First-principles data

A surface O atom (bonded to 5 Al; 2.1 Å below the adsorbate-free surface's top heavy atom) beside reacted trisilylamine (split into H8NSi3 (on Al and O) and H (on Al)) on bare (0001) surface of α-Al₂O₃ (coverage 0.73 per nm²) was studied in r2SCAN+rVV10 (remark: other products may be lower), where its shortest O–Al bond equals 1.89 Å and its O-Al bond length (max) equals 2.19 Å.